First-principles data

## Tl4TeCl2 (space group I-42d)
r²SCAN+rVV10 shifted to the HSE06 gap results
calculated onset above band gap: 0.31 eV
onset of direct absorption at 10 per μm: 2.61 eV
direct absorption at 589 nm: 3.5 per μm
efficiency of an ideal solar cell 0.5 μm thick by direct absorption: 21.7 %

## TiNiGa (space group P-6m2)
DFT (r2SCAN) results
magnetisation: 0.25 T
spin polarisation at Fermi level: 21 %

## Sr4MgNb3O12 (space group Im-3m)
DFT (r2SCAN) results
formation energy: -3.15 eV per atom

## C16H22ORu (space group P-1)
r²SCAN+rVV10 results
quadrupole coupling size (O): 0.605 MHz
highest NQR line (O): 0.171 MHz